[r²SCAN+rVV10 with HSE06 band edges] PtTeS/GaS van der Waals heterostructure (remark: this method failed a lab check: barrier for holes): hole barrier from the lower sheet into the upper = -0.398 eV